First-principles data

At the r2SCAN+rVV10 level, C4H20I8N2O4Sb2 (P21/c, No. 14) shows an electrons per atom (filled shells, Sb 5p) of 2.1, a band centre from the valence band top (filled shells, Sb 5p) of -3.67 eV, an electrons per atom (filled shells, C 2p) of 2.8, a band centre from the valence band top (filled shells, C 2p) of -6.60 eV, an electrons per atom (filled shells, O 2p) of 5.0 and a band centre from the valence band top (filled shells, O 2p) of -5.49 eV.